DFT results

LaSiTe3 [R-3, no. 148] was studied in r2SCAN+rVV10, where its volume equals 36.0 Å³/atom.
Yb4Sb2O [I4/mmm] was studied in DFT (r2SCAN), where its density equals 9.16 g/cm³, its energy above competing phases equals -44 meV/atom, its cohesive energy equals 4.09 eV/atom and its states at Fermi level equals 0.13 per eV per atom.